{"formula": "AlMoW", "sg": "Fmm2", "xc": "MACE-MPA-0 (machine-learned potential)", "mean atomic volume [Å3/atom]": 15.4}
{"formula": "ZrTiAg2In2", "sg": "P-4m2", "xc": "WC", "mean atomic volume [Å3/atom]": 21.4}
{"formula": "Na4BaP2", "sg": "R-3m", "xc": "PBEsol", "mean atomic volume [Å3/atom]": 24.8}
{"formula": "I2OOs", "sg": "Immm", "xc": "vdW-DF3-opt2", "mean atomic volume [Å3/atom]": 24.3}